compound, system, method, remark, NQCC C_Q for ¹⁷O [MHz], η_Q
amorphous InGaZnO4, "O atom (bonded to 2 Ga and 1 Zn at 1.84 to 1.93 Å), defect-free, quenched sample 4", r2SCAN meta-GGA, such values missed their lab check; a learned potential made the glass, 3.70, 0.29